transition-state theory on rev-vdW-DF2//r²SCAN+rVV10 predicts that the reaction Si2H6(g) → Si2H5* + H* (dissociative adsorption) at the two atoms of one dimer (bare Si and bare Si) on clean silicon (001) surface with a 2×1 reconstruction (surface cell area 2.36 nm²) (remark: r2SCAN+rVV10 missed its lab check on barriers) has a log10 k (s⁻¹) for barrier crossing from the adsorbed state, 800 °C of 10.5 and a log10 k (s⁻¹) for barrier crossing from the adsorbed state, 1000 °C of 10.7. transition-state theory on HSE06-D3(BJ)//r²SCAN+rVV10 gives the ligand transfer F* + Si(CH3)4 → CH3* + SiF(CH3)3, which hands CH3 to a top Si atom (originally bonded to 3 N and 1 F) on β-Si3N4(0001) with 6.0 F and 6.0 NH per nm² (1.50 nm² cell) (remark: r2SCAN+rVV10 missed its lab check on barriers; a lower path may exist) a log10 k (k in s⁻¹) at 150 °C, starting from the adsorbed state of -29.0, a log10 k (k in s⁻¹) at 250 °C, starting from the adsorbed state of -21.1 and a log10 k (k in s⁻¹) at 350 °C, starting from the adsorbed state of -15.7. transition-state theory on HSE06-D3(BJ)//r²SCAN+rVV10 gives the reaction Ge2H6(g) → Ge2H5* + H* (dissociative adsorption) at neighbouring atoms of two dimers in one row (bare Ge and bare Ge) on clean silicon (001) surface with a 2×1 reconstruction (surface cell area 2.36 nm²) (remark: r2SCAN+rVV10 missed its lab check on barriers) a log10 k (s⁻¹) for barrier crossing from the adsorbed state, 800 °C of 10.0 and a log10 k (s⁻¹) for barrier crossing from the adsorbed state, 1000 °C of 10.3. transition-state theory on ωB97M-V//r²SCAN+rVV10 gives the reaction O-InMe2* + H2O + H2O → O-InMe(OH)* + CH4 + H2O (co-reactant's ligand exchange; following O-H* + InMe3 → O-InMe2* + CH4; the grafted In is bonded to one O and one OH of the surface) on OH-terminated α-cristobalite SiO₂(101), 4.9 single SiOH/nm² (surface cell area 1.63 nm²) (remark: r2SCAN+rVV10 missed its lab check on barriers) a log10 k (s⁻¹) for barrier crossing from the adsorbed state, 100 °C of -3.4, a log10 k (s⁻¹) for barrier crossing from the adsorbed state, 200 °C of 0.0, a log10 k (s⁻¹) for barrier crossing from the adsorbed state, 300 °C of 2.3 and a log10 k (s⁻¹) for barrier crossing from the adsorbed state, 400 °C of 3.9. transition-state theory on HSE06-D3(BJ)//r²SCAN+rVV10 gives the reaction O-H* + HfCl4 → O-HfCl3* + HCl (first ligand exchange) on Ge(100)-(2×1):OH,H with one OH and one H per dimer and the OH groups aligned along one side of the row (surface cell area 1.28 nm²) (remark: r2SCAN+rVV10 missed its lab check on barriers) a log10 k (s⁻¹) for barrier crossing from the adsorbed state, 100 °C of 2.0, a log10 k (s⁻¹) for barrier crossing from the adsorbed state, 200 °C of 4.4, a log10 k (s⁻¹) for barrier crossing from the adsorbed state, 300 °C of 5.9 and a log10 k (s⁻¹) for barrier crossing from the adsorbed state, 400 °C of 6.9. transition-state theory on HSE06-D3(BJ)//r²SCAN+rVV10 predicts that the reaction O-H* + AlMe2(OiPr) → O-AlMe(OiPr)* + CH4 (first ligand exchange) on hydroxylated monoclinic HfO2(001), with 7.6 bridging OH per nm² (1.06 nm² surface cell) (remark: r2SCAN+rVV10 missed its lab check on barriers) has a log10 k for the surface reaction of the adsorbed reactant (k in s⁻¹, 100 °C) of 3.4, a log10 k for the surface reaction of the adsorbed reactant (k in s⁻¹, 200 °C) of 5.5, a log10 k for the surface reaction of the adsorbed reactant (k in s⁻¹, 300 °C) of 6.9 and a log10 k for the surface reaction of the adsorbed reactant (k in s⁻¹, 400 °C) of 7.8.